{"compound": "clean (100) surface of TiN", "system": "Cl atom (in Cl3Zr; bonded to Zr, and to Ti of the surface; one of 3 alike) of the adsorbed product of the step ZrCl4 → ZrCl3* + Cl*, adsorbed at an areal density of 0.86/nm²", "method": "RPBE ΔSCF on r2SCAN+rVV10 geometries", "remark": "its lab check passed, but had no case like this; the product may have lower forms", "Cl 2p3/2 core-level binding energy (CLBE, Fermi-level reference, aligned to one measured peak) [eV]": 199.51}
{"compound": "interstitial H near Si3N4 on polar GaN faces", "system": "interface 2: Si3N4 on N-face GaN(000-1), distance into amorphous Si3N4: 4.7 Å, coordination at charge +1: 1 N, at charge -1: 1 Si", "method": "hybrid DFT (HSE06)", "remark": "one site in one model", "net spin moment of the cell at charge -1 [Bohr magnetons]": 0.00, "H–Si bond length, the shortest bond of the H atom, in charge state -1 [Å]": 1.437, "IAO atomic charge of H for the defect in charge state -1 [e]": -0.17}
{"compound": "thermal ALD of NiAl on Al/Ni-terminated NiAl(110) from Ni(CH2CHCH2)Cp, then Al(CH3)3", "system": "doses: 10 Pa for 2 s then 100 Pa for 10 s, with 5 s purges", "method": "a mean-field microkinetic model on rev-vdW-DF2 (worse than guessing on published processes)", "remark": "this model missed its lab check; the model has no sink for the precursor's carbon, so any that stays limits growth; no growth of NiAl, with solid C favoured; that may be false, as this functional puts deposition too far uphill", "net GPC (Al, 300 °C) [atoms/nm²]": 0.0080, "net GPC (Ni, 300 °C) [atoms/nm²]": 0.00, "net GPC (Al, 400 °C) [atoms/nm²]": 0.0050, "net GPC (Ni, 400 °C) [atoms/nm²]": 0.00}
{"compound": "amorphous SiO2 on an amorphous InGaZnO4 substrate (structural model 2)", "system": "Si atom (bonded to 4 O at 1.62 to 1.65 Å; 2.8 Å from the defect's centre; 1.1 Å into the amorphous SiO2 from the interface) at an O vacancy with added H (charge +1; 1.0 Å into the amorphous InGaZnO4 from the interface) in a stack", "method": "HSE06 ΔSCF", "remark": "atoms' shifts narrowly missed their lab check; one small model of the interface; includes a wider rearrangement of the stack; the frozen core made Si's shifts 12% too large in test molecules", "EB − ⟨EB⟩ for Si 2p (average taken inside the amorphous SiO2 without the defect) [eV]": 0.63}